Calculated properties

| formula | case | method | remark | EA (bulk band edge, higher-vacuum-level surface) [eV] | bulk-referenced electron affinity (lower-vacuum-level side) [eV] |
|---|---|---|---|---|---|
| isolated slab with 6 metal-atom layers built from bulk antipolar Pbca Hf0.5Zr0.5O2 in the (010) orientation | 2 NH-for-O substitution(s) per 51 Å² surface cell on each side, layer-by-layer Hf/Zr ordering, indices of the 10.0 × 5.2 × 5.1 Å bulk cell | one-shot HSE06 on r2SCAN+rVV10 orbitals and geometries | not checked against measurements; sensitive to the arrangement of H; the k-mesh can miss a band edge | 2.94 | 2.78 |